PBEsol predicts that Co<sub>2</sub>WRu (Pmm2, No. 25) (superlattice with a 3 + 3 repeat) has an average distance from W to its 12 nearest neighbors of 2.609 Å. r2SCAN predicts that MoWPt4Pd4 (P21/m) (2 + 2 superlattice) has an average distance from W to its 12 nearest neighbors of 2.758 Å and an average distance from Mo to its 12 nearest neighbors of 2.761 Å.